First-principles data

[r2SCAN+rVV10] IrSbTe in Pmn21: V/N = 23.0 Å³/atom
[r2SCAN meta-GGA] Li2MgAl in F-43m: r2SCAN resistivity of a square wire of width 8 nm at 300 K = 21.3 μΩ cm
[r2SCAN meta-GGA] LuGaS2 in R3m: calculated Kane energy E_P of the lowest direct interband transition = 1.66 eV
[r2SCAN meta-GGA] Ga2Al4Si5P5 in R3m: ΔE_f = -0.40 eV atom⁻¹
[r2SCAN meta-GGA] Sr3O2(O2) in C2/m: calculated minimum vertical gap between the valence and conduction bands = 3.82 eV
[r2SCAN meta-GGA] Ta2H7SiAs3O18 in P1: V/N = 11.1 Å³/atom
[r2SCAN meta-GGA] K2Na4S3 in I4/mmm: mass density = 1.98 g/cm3, E_hull (compound itself excluded from the hull) = 6 meV/atom, atomization energy per atom = 2.93 eV atom⁻¹
[r2SCAN meta-GGA] NiPdBe2 in Fm-3m: r2SCAN resistivity of a square wire of width 8 nm at 300 K = 23.7 μΩ cm
[DD-RSH-CAM with spin-orbit coupling] LaAgCdAs2 in P3m1: calculated DD-RSH-CAM E_g(min. direct) − E_g(fundamental) = 0.12 eV
[r2SCAN+rVV10] TaO2(ClO2) in C2: frequency of the lowest-lying optical mode = -113 cm⁻¹, maximum phonon frequency ω_max at Γ (with NAC) = 871 cm⁻¹
[r2SCAN meta-GGA] Ce4Rh3 in I-43d (remark: the magnetic order is undecided): net magnetic moment μ = 0.49 μB/atom
[Boltzmann equation in PET-MAD, on a structure that the potential relaxed and DFT didn't] monoclinic LuOF, temperature: 300: off-diagonal fraction κ_OD/κ_L at 300 K (phonon Boltzmann transport, MLFF) = 4 %, four-phonon scattering rate normalized to the total rate for heat-carrying phonons at 300 K (BTE with MLP force constants) = 5 %, MFP below which phonons contribute 50% of κ_lat at 300 K (ML potential, BTE) = 24.7 nm
[r2SCAN+rVV10] Si2N2ICl in P21: highest Γ-point phonon frequency without LO–TO splitting = 979 cm⁻¹, wavenumber of the most intense Raman band in the 120–400 cm⁻¹ region = 140 cm⁻¹, Raman scattering efficiency of the strongest peak in the 120–400 cm⁻¹ range = 198.1 10⁻⁹ per cm and steradian, total Raman dS/dΩ (non-LO modes, 120–400 cm⁻¹) = 539.1 10⁻⁹ per cm and steradian, integrated intensity of the strongest Raman peak between 120 and 400 cm⁻¹ relative to the whole spectrum = 23 %
[r2SCAN meta-GGA] NaBaH3 in Pm-3m: ΔE_f = -0.47 eV atom⁻¹
[DFT (PBEsol)] TaO in Pm-3m: constant-volume pressure rise per kelvin at 300 K from DFT-PBEsol = 4.26 MPa/K, absolute value of the average CLTE at 300 K, calculated with PBEsol = 5.1 10⁻⁶/K
[PBEsol, Reuss's bound at 300 K] Pd3Pb2Se2 in R-3m: Reuss-averaged bulk modulus at 300 K (PBEsol) = 63 GPa